{"compound": "1T-hafnium disulfide", "space_group": "P-3m1, no. 164", "system": "-3% [11-20] uniaxial strain", "method": "BEEF-vdW", "energy relative to the unstrained structure [meV per atom]": 9.210, "uniaxial stress σ (positive in tension) [GPa]": -4.089}
{"compound": "Pb2SSe", "space_group": "I4_1/amd, no. 141", "method": "DFT-PBEsol", "lowest zone-centre optic mode frequency (negative when imaginary) [cm^-1]": 26.08}
{"compound": "Li2MnSnSe4", "space_group": "I-4, no. 82", "method": "hybrid DFT (HSE06)", "highest spin moment of any atom [μ_B]": 4.536}
{"compound": "M-type LuTaO4", "space_group": "C2/c", "method": "SevenNet-l3i5 (machine-learned potential)", "formation energy per atom [eV/atom]": -3.28}